Calculated properties

With r2SCAN, we obtain for CoMgZn2 in I4/mmm a real part of the relative permittivity at 633 nm of 8.5 and an imaginary part of the dielectric function at 633 nm of 27. Calculations on CoFeNb in Imma with r2SCAN yield a real part of the relative permittivity at 633 nm of 1.3 and an imaginary part of the dielectric function at 633 nm of 31. With r2SCAN, we obtain for GaHfIr in Pnma a real part of the relative permittivity at 633 nm of 2.3 and an imaginary part of the dielectric function at 633 nm of 16. With r2SCAN, we obtain for Fe3NbTa2 in P4/mmm a real part of the relative permittivity at 633 nm of 3.5 and an imaginary part of the dielectric function at 633 nm of 23.